At the vdW-DF3-opt2 level, LaSO in Cmce (+3.6% shear strain between [100] and [001]) shows an energy relative to the unstrained cell of 2.512 meV/atom and a shear stress of 1.154 GPa.

At the PBEsol level, CdPb3Se4 in P4/mmm, #123 (+2% biaxial strain in the (100) plane) shows an energy relative to the unstrained cell of 6.213 meV/atom and a mean in-plane stress, positive in tension of 1.856 GPa.